First-principles data

Compound, Symmetry, Case, Functional, Remark, Result
amorphous In-Zn oxide (In:Zn = 1:3), -, "Zn atom (neighbours O at 1.92, 1.94 and 1.96 Å; H at 1.63 Å; nearest metal Zn at 2.85 Å; 1.63 Å from the defect) at interstitial H (charge 0; as H on metal; nearest metals Zn at 1.6 Å, Zn at 1.7 Å, Zn at 2.8 Å, In at 2.9 Å and Zn at 3.4 Å)", LAK on r2SCAN geometries, a learned potential made the glass; the structure isn't a minimum in HSE06; the isotropic part lacks core polarization; this form is never the stable one in HSE06, A_iso(⁶⁷Zn) -60.0 MHz; ⁶⁷Zn hyperfine principal value (smallest in magnitude) -47.0 MHz; principal ⁶⁷Zn HFCC (middle in magnitude) -49.0 MHz; principal ⁶⁷Zn HFCC (largest in magnitude) -83.0 MHz
TiN(100) (clean surface), -, "O atom (bonded to H and C, and to Ti of the surface; donating an H bond to N) of intact adsorbed EtOH, adsorption density 0.86 nm⁻²", RPBE ΔSCF on r2SCAN+rVV10 geometries, not checked against measurements; the hole is probably overscreened in this small cell, "core-level O 1s binding-energy shift (relative to O bonded to H and C in gaseous EtOH, after adding the adsorbate-free surface's work function) -1.98 eV"
CHCHCHCHCH(ads) on CoSi2(111) with Si termination, -, -, r2SCAN+rVV10//rev-vdW-DF2, the same calculation in rev-vdW-DF2 missed its lab check, formation energy relative to CH4(g) and H2(g) 5.73 eV
gaseous AlMe2(OtBu), -, name: (tert-butoxo)dimethylaluminium, ωB97X-D3(BJ), -, zero point energy (ZPE) 5.398 eV
gas-phase dissociative electron attachment e⁻ + AsCl2(NHMe) → AsCl2⁻ + NHMe, -, -, PBE0-D3(BJ)//ωB97X-D3(BJ), not checked against measurements; a ground state's spin is unsure, thermochemical threshold at 0 K 1.02 eV
amorphous InGaZnO4, -, "In atom (bonded to 4 O; 3.33 Å from the defect) at an O vacancy holding one H (charge +1; as H on metal; the missing O was bonded to 2 Ga and 1 Zn; nearest metals Ga at 1.8 Å, Zn at 2.0 Å, Ga at 2.8 Å, Zn at 3.2 Å and In at 3.3 Å)", LAK on r2SCAN geometries, "such values missed their lab check, which had only other elements; a learned potential made the glass", quadrupole coupling constant C_Q of ¹¹⁵In 201 MHz
B-Ta2O5, C2/c, interstitial N, r2SCAN meta-GGA, this charge state isn't settled, nitrogen Bader net charge at a total defect charge of +3 0.61 e; nitrogen Bader net charge at a total defect charge of 0 -0.51 e; nitrogen Bader net charge at a total defect charge of -1 -0.90 e; nitrogen Bader net charge at a total defect charge of -3 -1.49 e
amorphous In-Ga-Zn oxide (In:Ga:Zn = 2:1:2), -, "O atom (bonded to 2 In, 1 Ga and 1 Zn; 2.30 Å from the defect) at an O vacancy (charge +2; the missing O was bonded to 2 In, 1 Ga and 1 Zn; nearest metals Zn at 1.9 Å, Ga at 2.0 Å, In at 2.4 Å, In at 2.6 Å and Ga at 3.3 Å)", r2SCAN meta-GGA, "not checked against measurements; a learned potential made the glass; without the cell's charged background, about 0.2 eV higher per unit of positive charge; with the core hole its sign may differ", "initial-state O 1s core-level binding energy shift relative to the O average in the defect-free film -0.04 eV; O 1s BE shift (initial state only, same atom, defective minus pristine) -0.12 eV"
wurtzite Al0.75Sc0.25N with Y on 8.33% of the cation sites, -, "stress-free, one quasi-random Al32Sc12Y4N48 cell", DFT-LDA, not checked against measurements, lattice constant a 3.266 angstrom; c-axis length 4.963 angstrom
"tetragonal (P42/nmc) phase of HfO2 doped with Sc on 6.25% of cation sites, with 1.56% of the O sites vacant for charge compensation", -, "polar-phase (001) in-plane lattice, ε∥ = -3%, this phase in its lowest-energy epitaxial orientation, single quasirandom Hf30Sc2O63 supercell", r2SCAN meta-GGA, "not checked against measurements; the tetragonal cell is distorted, and is tetragonal only on average", calculated band gap Eg (counting any defect levels) 4.7 eV
Cu5 cluster on H-terminated Si(110) (one H per top Si atom), -, "best structure from the search, no reaction with the substrate", DFT (PBEsol), "the same calculation in r2SCAN+rVV10 missed its lab check; a larger cell may hold a lower, longer shape; rests on an intact structure that is metastable against reacting with the surface", "Eb = [n E_adatom/slab − E_cluster/slab − (n − 1) E_slab]/n 0.34 eV; energy required to detach a single atom from the cluster onto the bare surface as an isolated adatom -0.15 eV; energy per atom relative to the bulk metal 1.60 eV; per-atom atomization energy of the supported cluster, to free atoms and the bare surface 2.47 eV"
AlCl⁻ formation by electron attachment to gas-phase AlHCl with loss of a neutral hydrogen atom, -, -, CCSD(T)//ωB97X-D3(BJ), not checked against measurements, thermochemical threshold at 0 K 1.34 eV
Mo(111) with adsorbed CH3NC, -, -, rev-vdW-DF2, this method missed its lab check, "ΔEf (vs. CH4(g), NH3(g), H2(g)) 1.41 eV"
reactant complex of the gas-phase abstraction Ir(EtCp)(chd) + H → Ir(cyclo[C(CHCH3)CHCHCHCH])(chd) + H2, -, "doublet; chd: 1,3-cyclohexadiene", ωB97X-D3(BJ), -, relative entropy at 298 K and 1 bar (vs. separated reactants) -69.4 J/(mol K); net charge of the first reactant fragment from Hirshfeld population analysis -0.02 e; Nα − Nβ on the first reactant fragment 0.05
dissociation of adsorbed HCl into adsorbed Cl and H on Al-terminated Al3Ta(110), -, -, harmonic transition-state theory on RPBE//rev-vdW-DF2, a lower minimum than the products' lies just after the saddle, "log10 of the site-normalized backward rate constant in s⁻¹ at unit coverages, 300 °C 1.8"
gas-phase ion-pair formation e⁻ + TaPhF4 → TaPhF3⁺ + F⁻ + e⁻, -, -, PBE0-D3(BJ)//ωB97X-D3(BJ), not checked against measurements, thermochemical threshold at 0 K 9.26 eV
zirconium disilicide, "Cmcm, no. 63", "off-stoichiometric, +0.2 at.% Zr", r2SCAN + transition-state theory with r2SCAN vibrations, this method missed its lab check on diffusion in compounds; a lower path may exist, "Ea of the formula-unit net-transport diffusivity (not tracer) at 300 °C, ∥ b 2.50 eV; log10 Db of whole formula units (Db in cm²/s, net transport along b, not tracer) at 100 °C -41.6; log10 Db of whole formula units (Db in cm²/s, net transport along b, not tracer) at 300 °C -29.8; log10 Db of whole formula units (Db in cm²/s, net transport along b, not tracer) at 400 °C -26.6; Arrhenius prefactor for net mass transport of formula units along [010], non-tracer diffusivity 1e-08 cm²/s; pressure-derived activation volume Va of the formula-unit mass-transport diffusivity (non-tracer), along [010] -1.67 atomic volumes"
O-deficient t-ZrO2 (P42/nmc) with 1.56% of O sites vacant and uncompensated, -, "Zr32O63 cell, energetically most favorable orientation of this phase when held to the polar phase's (001) plane at 0% equibiaxial strain", DFT-LDA, not checked against measurements, "shortest axis of the pseudocubic unit cell 5.016 angstrom; length of the middle pseudocubic axis 5.017 angstrom; max(apc, bpc, cpc) 5.213 angstrom"
"atomic O adsorbed on fluorinated monoclinic HfO2(-111), with 18.3 F per nm²", -, 0.76/nm² coverage, RPBE-D3//r2SCAN+rVV10, "not checked against measurements; the surface is metastable, as it has a lower form; a bond of the surface opens", adsorbate binding energy Eb (more negative = stronger binding) -1.68 eV; adsorption energy with respect to 1/2 O2(g) 1.21 eV
gas-phase dissociation IrCp(CO)(PH3) → IrCp(CO) + PH3, -, -, ωB97M-V//ωB97X-D3(BJ), not checked against measurements; a ground state's spin is unsure, dissociation energy at 0 K 2.42 eV
oxygen vacancy near the a-HfO2/a-In3GaZn2O8 interface, -, "2.8 Å into the amorphous In3GaZn2O8 from interface 2, total charge +1, reaction: H in the O vacancy → the vacancy + H on a nearby anion", HSE06 + transition-state theory with a kT/h prefactor, one path at one site in one model; the reactants have a lower arrangement; not checked against measurements, "log10(k_forward [s⁻¹]), ZPE included, at 125 °C -0.9; log10(k_forward [s⁻¹]), ZPE included, at 400 °C 4.9"
"amorphous SiOCN (hydrogen content 11 at.%, cell composition Si40O40N18C10H14)", -, "reaction Si-C + HF → Si-F + H-C of one molecule with one Si-C bond, at one 1.98 Å bond picked for a low transition state, with the attacked Si bonded to 2 O, 1 N and 1 C, and the leaving C to 2 H and 2 Si at angles of 97°, 109° and 140° to the bond", r2SCAN on r2SCAN+rVV10 geometries, the same calculation in r2SCAN+rVV10 missed its lab check on reaction energies; the glass is a bond-switching model, "net reaction energy E_rxn (reference: molecule in vacuum and empty glass matrix, negative values favorable) -3.35 eV"
hydrolytic cleavage of the Si-Si bond of SiH2(OH)-SiH(SiH3)2 in liquid water (cluster model for Si), -, "associative mechanism in pure water, 3 extra explicit H2O, alternative to the lowest-energy path found", ωB97M-V/SMD//B3LYP-D4, this method missed its lab check, "free energy of activation ΔG_act (25 °C, max. rise from reactants or any prior minimum) 87.5 kJ mol⁻¹"
aqueous oxidation of the Si-C bond of SiF3-CH3 (a cluster model of a low-k organosilicate) by HO2⁻, -, "with 3 extra water molecules treated explicitly, 1 mol L⁻¹ etchant, oxidation via a multistep mechanism", DLPNO-CCSD(T)/CBS//B3LYP-D4 plus ωB97M-V/SMD solvation, this method missed its lab check, "ΔG of the reactant complex vs. separated reactants (25 °C) 34.3 kJ mol⁻¹; free energy of the adduct intermediate relative to the isolated reactants at 25 °C -20.3 kJ mol⁻¹; Gibbs energy of the second transition state relative to the separated reactants (Si-O forms, C-O forms, Si-C breaks, O-O breaks and H transfer, 25 °C) 62.3 kJ/mol; G_rel of the product complex (25 °C, reference: infinitely separated reactants) -391.0 kJ mol⁻¹"
Cu2O5Sr2, "Pbam, no. 55", "DFT-r2SCAN optimised structure, c0 < a0 < b0", PBEsol + Boltzmann transport with a constant mean free path, "the same calculation in r2SCAN missed its lab check; it has a gap, or nearly one, in some functional, so may be no metal; the mean Hall coefficient's sign depends on the scattering that is assumed; so anisotropic that a polycrystal's value can lie far from the mean", "ordinary RH at 295 K (H ∥ a, low-field limit, negative if electron-like) 0.616 ×10⁻¹⁰ m³/C; normal Hall coefficient at 295 K (low field along b, negative for n-type conduction) 1.45 ×10⁻¹⁰ m³/C; ordinary part of the weak-field Hall coefficient at 295 K for H//c (RH < 0 if electron-like) 33.8 ×10⁻¹⁰ m³/C; direction-averaged ordinary low-field Hall coefficient RH at 295 K (negative for electrons) 11.9 ×10⁻¹⁰ m³/C"
"monoclinic Hf0.5Zr0.5O2, space group P21/c, doped with yttrium (6.25% of cation sites) and containing 1.56% compensating oxygen vacancies", -, "polar-phase (001) in-plane lattice, ε∥ = 0%, this phase in its lowest-energy epitaxial orientation, single quasirandom Hf15Zr15Y2O63 supercell", r2SCAN meta-GGA, not checked against measurements, "mean static dielectric constant at fixed strain 18.5; static relative permittivity perpendicular to the film plane, strain held fixed, long axis along the normal and twofold axis lying in the plane 16.0; ⟨ε∞⟩ 4.63; minimum principal static dielectric constant (clamped, constant strain) 15.6; intermediate principal value of the clamped static dielectric tensor 19.7; ε_max^S (static, largest principal value) 20.1"
amorphous In-Zn-O with In:Zn = 1:1, -, "O atom (neighbours Zn at 1.96 Å (which has 4 O), In at 2.03 Å (5 O), In at 2.13 Å (5 O); 2.53 Å from the defect) at an O vacancy (charge +2; the missing O was bonded to 4 In; nearest metals In at 2.1 Å, In at 2.3 Å, In at 2.6 Å, In at 2.7 Å and Zn at 3.0 Å)", r2SCAN meta-GGA, "not checked against measurements; a learned potential made the glass; includes a lasting rearrangement of the glass; without the cell's charged background, about 0.2 eV higher per unit of positive charge; with the core hole its sign may differ", "initial-state O 1s core-level binding energy shift relative to the O average in the defect-free film 0.11 eV; O 1s BE shift (initial state only, same atom, defective minus pristine) -0.31 eV"
bare Ru(0001), -, "surface Ru atom (bonded to 9 Ru, and to Cl of the adsorbate; level with the adsorbate-free surface's top heavy atom; one of 11 alike) beside reacted SnCl4 (split into Sn (on Ru) and 4 × Cl (on Ru)), coverage 0.99 per nm²", RPBE ΔSCF on r2SCAN+rVV10 geometries, "its lab check passed, but had no case like this; other products may be lower", Ru 3d5/2 core-electron binding energy (CEBE) from EF on a scale anchored to one measured line 279.76 eV; Ru 3d5/2 core-level shift with respect to the substrate line -0.24 eV
α-Al2O3, R-3c, "interstitial Co, in its lowest form at each charge", HSE06 hybrid DFT, not checked against measurements, "relaxation volume in charge state +1 with the Fermi level at the valence band maximum 10.2 Å^3; relaxation volume at charge +1, Fermi level at the bottom of the conduction band 18.4 Å^3"
gas-phase ligand exchange between SiBr4 and BH3 to form SiHBr3 and BH2Br, -, -, transition-state theory with Eckart tunneling on r2SCAN-D4//ωB97X-D3(BJ), not checked against measurements, decadic logarithm of the reaction rate constant in cm³ per molecule per second at 100 °C in the high-pressure limit -19.4; decadic logarithm of the reaction rate constant in cm³ per molecule per second at 200 °C in the high-pressure limit -18.0; decadic logarithm of the reaction rate constant in cm³ per molecule per second at 300 °C in the high-pressure limit -17.0; decadic logarithm of the reaction rate constant in cm³ per molecule per second at 400 °C in the high-pressure limit -16.4
the gas-phase dissociative electron attachment e⁻ + SnCl3(NEt2) → SnCl2(NEt2)⁻ + Cl, -, -, B2GP-PLYP-D3(BJ)//ωB97X-D3(BJ), not checked against measurements, thermochemical threshold at 0 K 0.19 eV
wurtzite Al0.67Sc0.33N with P on 2.08% of the anion sites, -, "stress-free, one quasi-random Al32Sc16PN47 cell", DFT (PBEsol), -, static dielectric tensor component ε11 = ε22 at constant strain (3 ∥ c) 10.24; clamped static relative permittivity along the c axis 14.47